Computed values

* Ca6Zn5In [Cmmm]: r2SCAN shortest Ca–Zn distance 3.14 Å, shortest Ca–In distance 3.24 Å
* BaAg₂SiSeS₃ [P1, No. 1]: r2SCAN calculated minimum direct band gap 1.52 eV
* Ba₆PtAu₂S [R3, No. 146]: r2SCAN sulfur electric field gradient (V_zz) -0.33 ×10²¹ V/m², asymmetry parameter of the electric field gradient at S 0.00, size of the S NMR quadrupolar coupling C_Q 0.560 MHz, S NQR frequency ν_NQR (highest line) 0.280 MHz
* NpIBr₆ [C2/m, No. 12], Mössbauer signal from 237Np nuclei: r2SCAN+rVV10 isomer shift (IS) at the Np site relative to NpAl₂ -18 mm/s
* K2AgRhBr6 [P-3m1]: HSE06 calculated energy band gap 2.26 eV
* AgZnGaSe₃ [Cm, No. 8]: r2SCAN r2SCAN band gap without spin-orbit coupling 0.58 eV
* Sr2Pt3AuSb4 [P-4m2]: r2SCAN ρλ figure of merit along the worst transport axis 31.8 ×10⁻¹⁶ Ω m²
* EuYSi₂O₇ [C2, No. 5]: r2SCAN 5d orbital population per Eu atom (occupied states) 1.1, band center ε_5d − E_VBM of occupied Eu states -2.99 eV, 4f orbital population per Eu atom (occupied states) 6.2, band center ε_4f − E_VBM of occupied Eu states -0.85 eV, 4d orbital population per Y atom (occupied states) 1.1, band center ε_4d − E_VBM of occupied Y states -2.98 eV